Calculations on the recoil ejection of Mo from the surface of clean Mo(110) surface (kick along the outward normal to the Mo atom, which has 10 Mo-Mo bonds to the surface and is outermost, 0.84 nm² cell at 0 K, one trajectory after a recoil of 8.041 eV) with r2SCAN molecular dynamics yield an elevation of Mo relative to its starting height at an elapsed time of 138.38 fs of 3.58 Å, an elevation of Mo relative to its starting height at an elapsed time of 174.38 fs of 4.06 Å and an elevation of Mo relative to its starting height at an elapsed time of 216.38 fs of 4.54 Å.